Calculated properties

With DFT-PBEsol, we obtain for a (001)-oriented SrPtGe surface (space group P2$_{1}$3) (slab thickness = 13.2 Å) a work function of 3.36 eV.